Simulation summary

| Compound | System | Method | Remark | Result |
|---|---|---|---|---|
| MoO3 adlayer on the Mo(321) surface | 1.11 nm² cell | rev-vdW-DF2 | not checked against measurements; at best metastable in rev-vdW-DF2 | average adsorption energy per adsorbate at a coverage of 5.4 nm⁻² (negative if bound) -6.44 eV |
| AlCl adsorbed on Al/Ru-terminated RuAl(110) | 1.01 nm² cell | rev-vdW-DF2 | not checked against measurements; at best metastable in rev-vdW-DF2; a forced packing, past saturation | average adsorption energy per adsorbate at a coverage of 12.8 nm⁻² (negative if bound) -2.24 eV |
| layer of adsorbed COD on the Rh(100) slab | 1.16 nm² cell, cod: 1,5-cyclooctadiene | r2SCAN+rVV10//rev-vdW-DF2 | not checked against measurements; a forced packing, past saturation | average adsorption energy per adsorbate at a coverage of 4.3 nm⁻² (negative if bound) -0.79 eV |
| NO adlayer on Al-terminated D0₂₃ ZrAl3(110) | 1.47 nm² cell | optB88-vdW//rev-vdW-DF2 | not checked against measurements; the surface itself rearranges; at best metastable in rev-vdW-DF2 | average adsorption energy per adsorbate at a coverage of 4.1 nm⁻² (negative if bound) -3.15 eV; average adsorption energy per adsorbate at a coverage of 5.4 nm⁻² (negative if bound) -3.05 eV; average adsorption energy per adsorbate at a coverage of 7.5 nm⁻² (negative if bound) -2.83 eV |
| adsorbed layer of NO on Al-terminated NiAl(100) | 1.0 nm² cell | rev-vdW-DF2 | not checked against measurements; at best metastable in rev-vdW-DF2 | average adsorption energy per adsorbate at a coverage of 4.0 nm⁻² (negative if bound) -3.84 eV; average adsorption energy per adsorbate at a coverage of 8.0 nm⁻² (negative if bound) -3.80 eV |